LiCaP (space group P63/mmc)
functional: r2SCAN, of the electrons alone, at long wavelengths
birefringence: 0.275
refractive index: 2.730

Rb2ZrS4 (space group Pbca)
functional: r2SCAN, of the electrons alone, at long wavelengths
birefringence: 0.264
refractive index: 2.100

alpha-sodium hexafluoroaluminate
functional: r2SCAN, of the electrons alone, at long wavelengths
birefringence: 0.001
refractive index: 1.358
experiment: size of the birefringence 0.001 (cryolite, single crystal, at 589 nm), refractive index 1.35 (at 5000 nm)

Mg3Si6P8 (space group P4332)
functional: r2SCAN, of the electrons alone, at long wavelengths
birefringence: 0.000
refractive index: 2.864